Computed values

1. reaction of gaseous ZrF₄ with 4 SiH₄(g) to give solid ZrSi₂, 2 SiF₂(g) and 8 H₂(g): optB88-vdW//rev-vdW-DF2 (remark: this method missed its lab check, putting depositions too far uphill) ZPE-uncorrected reaction energy (electronic energies only) 2.19 eV, thermodynamic driving force as ΔG of reaction at 200 °C, each gas at 1 bar -0.79 eV, thermodynamic driving force as ΔG of reaction at 300 °C, each gas at 1 bar -1.35 eV, thermodynamic driving force as ΔG of reaction at 400 °C, each gas at 1 bar -1.93 eV
2. Mo (molybdenum) (Im3̄m), C-Cl pair (interstitial C and Cl on Mo's site), 108-site cell, 2.76 Å separation, no common host neighbours, C with 5 Mo neighbours: DFT-r2SCAN distance of the chlorine atom from its nominal lattice position 0.54 Å
3. IrCl(CO)₃ + Si₂Cl₆ → Ir(SiCl₃)(CO)₃ + SiCl₄ (silylation, gas phase): r2SCAN-D4//ωB97X-D3(BJ) (remark: not checked against measurements) H(TS) − ΣH(isolated starting reactants) at 298 K for step 1 of 2 on the singlet path 99.7 kJ/mol
4. aqueous conversion of [Sn(NH2OH)(H2O)4]²⁺ (roughly square pyramidal, singlet, ligand bound by 1 O on N, protonated at amine N) to [Sn(NH2OH)(H2O)5]²⁺ (pentagonal pyramidal, singlet, ligand bound by 1 O on N, protonated at amine N), balanced by liquid water; ligand, in any protonation state: hydroxylamine: PBE0-D3(BJ)/SMD//B3LYP-D4 with no outer waters (remark: not checked against measurements) ΔG⦵ at 25 °C 7.5 kJ/mol
5. Cl-covered Au(100) at a coverage of 8.9 Cl atoms/nm², starting from the clean surface, reaction Cl(g) → Cl(surface), in-plane supercell area: 1.34 nm2: rev-vdW-DF2//r2SCAN+rVV10 (remark: r2SCAN+rVV10 missed its lab check; a rebuilt layer, which a real surface needn't reach) average reaction energy from zero to this coverage -2.38 eV
6. Ca+Sn co-substituted AlN in the zinc blende structure (cation site fractions: Ca 16.7%, Sn 16.7%), 0 GPa, Al₃₂Ca₈Sn₈N₄₈ quasirandom supercell, single configuration: HSE06 on r2SCAN+rVV10 geometries (remark: this method missed its lab check) calculated band gap (counting any defect levels) 2.35 eV
7. GaN (gallium nitride), interstitial H adjacent to a substitutional In impurity at the Ga site, charge -1, atom: Ga with 1 H at 1.84 Å and 4 N at 1.95 to 2.01 Å, 1.8 Å from the defect: HSE06 ΔSCF on r2SCAN geometries (remark: such values missed their lab check, which had only other elements) Ga 2p core-level shift (CLS) referenced to the ideal bulk crystal -0.75 eV
8. reaction Rh(C2H4)2(Cp)* → Rh(cyclo[CCHCHCHCH])(C2H4)2* + H* on Rh(111) precovered with 7.6 CO per nm², periodic surface cell of 1.57 square nanometres: r2SCAN+rVV10//rev-vdW-DF2 (remark: the same calculation in rev-vdW-DF2 missed its lab check on clean surfaces' barriers; the slab's lower magnetic state isn't used) intrinsic activation energy of the surface step, from the adsorbed reactant 0.99 eV, E_TS(covered) − E_TS(clean), both relative to the gas phase -0.47 eV
9. BiSbTe₃ (P2/m), interstitial B, chemically ordered alloy: DD-RSH-CAM + a hydrogenic model with r2SCAN's band mass (remark: an unsure finite-size correction; a lower state may be missing; spin-orbit coupling matters here, and is left out; this method missed its lab check) (+1/0) level relative to the valence band maximum 0.47 eV, (+1/0) level's depth below the conduction band minimum 0.00 eV
10. Si(100)-(2×1), with one Cl on each dimer atom, etch step ClF(g) → Cl (on the site's neighbour Si and a further Si) + F (on the site's own Si), with the surface's Si-Si parted, and Si-Cl formed (the first reaction of ClF near the Si-Si dimer bond of (*Si)2(*SiCl)SiCl), 1.18 nm² cell: HSE06-D3(BJ)//r2SCAN+rVV10 (remark: its k-points omit Γ, so the gap may be too wide) calculated electronic gap of the starting thin slab model, counting surface states 1.95 eV, E_HOMO (slab, before reaction, vs. vacuum) -6.55 eV, lowest unoccupied level of the slab relative to the vacuum level before reaction -4.60 eV
11. Co (cobalt) (P6₃/mmc), cleavage through a sheet of Hf on Co sites in the (0001) plane, 1 Hf per 4 primitive in-plane unit cells (planar density 4.78 × 10¹⁴ cm⁻²), electrically neutral cell, fracture plane between layers initially 1.98 Å apart: DFT-PBEsol (remark: not checked against measurements) change in unrelaxed cleavage energy per Hf atom with respect to the pristine crystal -0.30 eV, peak tensile stress in unrelaxed cleavage 33.5 GPa, change in peak cohesive stress (σ_max − σ_max,pure)/σ_max,pure -7.7 %
12. RuTi (Pm3̄m), O trapped at a vacancy of Ru: r2SCAN+rVV10 on rescaled r2SCAN geometries (remark: not checked against measurements) log10 of the vacancy-to-host-atom ratio at which half of the oxygen is trapped at 100 °C -35.7, log10 of the vacancy-to-host-atom ratio at which half of the oxygen is trapped at 400 °C -19.9, log10 of the vacancy-to-host-atom ratio at which half of the oxygen is trapped at 800 °C -12.6
13. monoclinic hafnia (P2₁/c), oxygen divacancy, O sites with 4 Hf ligands, mean bond length 2.20 Å, and 3 Hf ligands, mean bond length 2.08 Å, net spin moment 1 μB when the charge is +1 and 0 μB when it is 0: DD-r2SCAN (remark: the host also self-traps holes; such values missed their lab check) vertical emission energy for radiative capture of a hole by the defect in charge state 0 3.87 eV, vertical hole photoionization energy of the defect in charge state +1 5.45 eV
14. WSi₂ (tungsten disilicide) (I4/mmm), substitutional Y impurity at the W site: DFT-r2SCAN Bader charge on Y 1.26 e, magnetic moment on the Y atom 0 μB, relaxation volume 13.5 Å3, closest Y-Si contact 2.68 Å, closest Y-W contact 3.23 Å
15. antiferrodistortive STO, substitutional Cr impurity at the Ti site, charge +1, spin 1/2, about C1 symmetry, nucleus: O with 1 Cr at 1.78 Å, 1 Ti at 2.13 Å and 3 Sr at 2.70 to 2.80 Å, 1.78 Å from the atom with the most spin, mean of 2 alike: DFT-HSE06 (remark: some of the distortion may be the host's own) ¹⁷O A-tensor eigenvalue of smallest magnitude 9.69 MHz, oxygen-17 hyperfine interaction tensor eigenvalue with the middle absolute value 11.7 MHz, ¹⁷O A-tensor eigenvalue of largest magnitude -30.2 MHz, A_iso^core(¹⁷O) 6.10 MHz
16. H at a subsurface interstitial site of the Si-terminated hexagonal-phase MoSi₂(101̄1) surface, 9.8 H/nm² adlayer (7 per cell), weakest-bound atom placed in its most stable position at most 2.15 Å beneath the surface, all others adsorbed: RPBE on rescaled rev-vdW-DF2 geometries (remark: the same calculation in rev-vdW-DF2 missed its lab check on pure metals) relative energy vs. surface H 1.15 eV
17. 6.25 cat% Y-doped polar orthorhombic HfO₂ (Pca21) with charge-compensating vacancies on 1.56% of the oxygen sites and dopants sequentially filling neighboring cation layers perpendicular to the c axis, homogeneous switching via polar/spacer layer exchange, stress-free Hf₃₀Y₂O₆₃ cell: DFT-PBEsol (remark: not checked against measurements) end-point energy difference of the switching path (final minus initial) at fixed dopant arrangement 12.2 meV per formula unit, spontaneous polarization P_s (half the switched charge along c) 49.9 μC/cm²
18. amorphous indium-zinc oxide (2:1 In:Zn), O atom (of a hydroxyl; neighbours Zn at 1.98 Å (which has 5 O), Zn at 2.19 Å (5 O), In at 2.28 Å (4 O); H at 0.976 Å; 0.98 Å from the defect) at interstitial H (charge -1; as a hydroxyl; nearest metals Zn at 2.5 Å, Zn at 2.7 Å, In at 2.7 Å, In at 3.0 Å and In at 3.0 Å): DFT-r2SCAN (remark: such values missed their lab check; a learned potential made the glass; the structure isn't a minimum in HSE06; it may ionize in a larger cell; metals trap two of the electrons, and in HSE06 such forms are almost never as stable as charge +1; includes a lasting rearrangement of the glass) ¹⁷O C_Q -5.71 MHz, asymmetry parameter η of the electric field gradient tensor 0.23
19. wurtzite ZnO (P63mc), S on O's site next to S on O's site, in its lowest form at each charge: DFT-r2SCAN (remark: the pair may not be bound; not checked against measurements) minimum principal component of the elastic dipole tensor for q = 0 (positive = expansive) 21.7 eV, intermediate principal elastic dipole component, charge 0 (sign convention: positive = expansive) 22.0 eV, elastic dipole tensor, max. principal value (q = 0, > 0 for expansion) 22.9 eV
20. AlN (aluminum nitride), substitutional Re impurity at the Al site, net spin moment: 1 μB for charge -1, 0 μB for charge -2, metastable defect configuration for charge -1: DFT-r2SCAN (remark: a lower electronic state was found; such values missed their lab check) PL band width W(0 K) for hole capture by the -2 state 0.46 eV
21. amorphous In-Ga oxide (In:Ga = 2:1), O atom (bonded to 3 In and 1 Ga; 3.46 Å from the defect) at an O vacancy with one H 4.1 Å away (charge -1; as H on metal; the missing O was bonded to 1 In and 2 Ga; the metals nearest to the vacant site are In at 1.6 Å, In at 1.6 Å, In at 2.9 Å, In at 3.2 Å and Ga at 3.5 Å): HSE06 on r2SCAN geometries (remark: such values missed their lab check; a learned potential made the glass; metals trap two of the electrons, and in HSE06 such forms are almost never as stable as charge +1) ¹⁷O C_Q -2.93 MHz
22. individual molybdenum adatom on the surface of monolayer 1T-HfSe₂: rev-vdW-DF2 (remark: the same calculation in r2SCAN+rVV10 missed its lab check on metal adatoms) energy change on adsorbing an isolated atom on the surface (negative if bound) -3.785 eV
23. amorphous In2O3, In atom (bonded to 6 O; 2.37 Å from the defect) at an O vacancy holding one H (charge +1; as H on metal; the missing O was bonded to 4 In; nearest metals In at 2.3 Å, In at 2.4 Å, In at 2.5 Å, In at 2.5 Å and In at 3.0 Å): HSE06 on r2SCAN geometries (remark: such values missed their lab check, which had only other elements; a learned potential made the glass; the sign means little, as η is near 1) ¹¹⁵In quadrupolar coupling constant C_Q 102 MHz
24. BN (boron nitride) (F4̄3m), diffusion of the S_N-V_N complex, path: the lowest for long-range travel, charge +2: DFT-HSE06 (remark: the pair may not be bound; not checked against measurements) activation energy for migration 7.35 eV, migration volume ΔV_m = ∂E_m/∂P 3.3 Å3, lowest slope of migration energy vs. tensile biaxial strain in the (001) plane among hop orientations -365 meV/%, strain derivative of the migration barrier for biaxial strain in the (001) plane (tensile positive), maximum over orientations 253 meV/%, lower limit over orientations of the slope of hopping barrier versus tensile strain, uniaxial loading along [110] -250 meV/%, max. dE_m/dε over orientations (uniaxial stress ∥ [110], tensile ε > 0) 180 meV/%
25. amorphous GeSe, reaction Ge-Ge + NH3 → Ge-NH2 + H-Ge of one molecule with one Ge-Ge bond, at one 2.5 Å bond picked for a low transition state, with the attacked Ge bonded to 4 Ge, and the leaving Ge to 3 Se and 1 Ge at angles of 92°, 93° and 148° to the bond, before the molecule comes: r2SCAN+rVV10 (remark: a learned potential made the glass) Bader charge on the attacked Ge atom 0.08 e, AIM charge on the departing germanium atom 0.71 e
26. a-SiO₂ with OH coverage of 4.1 nm⁻², surface O atom (bonded to Si, and to Sb of the adsorbate; 0.3 Å below the adsorbate-free surface's top heavy atom; one of 2 alike) beside the adsorbed product of the step O-H* + O-Sb(OEt)2* → (O)2Sb(OEt)* + EtOH (earlier: Sb(OEt)3 binds at O-H and loses OEt as EtOH), adsorption density 0.69 nm⁻²: r2SCAN+rVV10 (remark: one small patch, and a learned potential made the glass; the surface is metastable, as it has a lower form; the product may have lower forms) O–Si bond length 1.60 Å, distance from surface O to the bonded Sb atom of the adsorbate 1.97 Å
27. NH₂/NH-terminated β-Si₃N₄(0001) (6.0 NH₂ nm⁻², 6.0 NH nm⁻²), band of the Si-N stretch of NH2 bonded to Hf and Si (the higher in wavenumber of 2 such; one mode per cell) at the reacting site before the step N-HfCl2(NH2)* + NH3 → N-HfCl(NH2)2* + HCl (earlier: HfCl4 binds at N-H and loses Cl as HCl, then NH3 replaces the grafted group's Cl with NH2, releasing HCl), slab model with a cell area of 1.5 nm²: DFT-PBEsol average bond length for the stretching mode 1.742 Å
28. elementary step HCOOH* → COOH* + H* on CH₂CHCH₂-covered Ir(111) with 2.9 preadsorbed CH₂CHCH₂ per nm², periodic surface cell of 1.03 square nanometres: harmonic transition-state theory on r2SCAN+rVV10//rev-vdW-DF2 (remark: the same calculation in rev-vdW-DF2 missed its lab check on clean surfaces' barriers; any barrier to entering the layer is left out) log10 of the probability of reaction per impinging gas molecule at 300 °C, provided the layer does not block it -3.1
29. BeO in the flat-layer P6_3/mmc-type hexagonal structure (planarity imposed), 50% of cation sites occupied by Zn, 0 GPa, Be₂₄Zn₂₄O₄₈ quasirandom supercell, single configuration: r2SCAN+rVV10 (remark: not checked against measurements) lattice parameter a 3.028 Å, c-axis lattice constant 4.786 Å
30. W (tungsten) (Im3̄m), ordered alloy with P on 1 of 16 W sites, neutral W₁₅P supercell, space group Pm-3m, uniaxial tension along [100], transverse stresses relaxed: RPBE true tensile stress at 13.3% strain 22.0 GPa, true tensile stress at 15% strain 21.6 GPa, true tensile stress at 17.5% strain 19.8 GPa
31. Sn-doped polar orthorhombic HfO₂ (Pca2₁) with Sn on 6.25% of cation sites, (001) thin film, in-plane biaxial strain 0%, one Hf₃₀Sn₂O₆₄ quasirandom supercell, homogeneous ferroelectric switching with the path passing through the tetragonal polymorph: HSE06 on r2SCAN+rVV10 geometries (remark: not checked against measurements) polarisation switching barrier 75.7 meV per formula unit
32. the gas-phase protolysis BClI2 + HI → BI3 + HCl: transition-state theory with Eckart tunneling on ωB97M-V//ωB97X-D3(BJ) (remark: this method missed its lab check on rates) decadic logarithm of the reaction rate constant in cm³ per molecule per second at 100 °C in the high-pressure limit -28.4, decadic logarithm of the reaction rate constant in cm³ per molecule per second at 200 °C in the high-pressure limit -25.3, decadic logarithm of the reaction rate constant in cm³ per molecule per second at 300 °C in the high-pressure limit -23.2, decadic logarithm of the reaction rate constant in cm³ per molecule per second at 400 °C in the high-pressure limit -21.7